Simulation summary

- Ti4GeN3 (P63/mmc): MACE-MPA-0 (machine-learned potential) C44 146.4 GPa, ν_H 0.240
- HfZrAg (P4/mmm): PET-MAD-S 1.6 (machine-learned potential) C44 74.08 GPa, ν_H 0.305, polycrystalline P-wave velocity 4.002 km/s, v_t (polycrystal) 2.119 km/s, Debye characteristic temperature from elastic data 255.9 K
- CoPd8 (I4/mmm): PET-OMat-S (machine-learned potential) C44 78.02 GPa, ω_max(Γ) of the simulation cell 200.9 cm⁻¹, ν_H 0.354, polycrystalline P-wave velocity 4.476 km/s, v_t (polycrystal) 2.128 km/s, Debye characteristic temperature from elastic data 289.6 K
- Ta2WMo (P4mm): EAM (force field) C44 109.0 GPa, ν_H 0.319, polycrystalline P-wave velocity 4.760 km/s, v_t (polycrystal) 2.457 km/s, Debye characteristic temperature from elastic data 320.0 K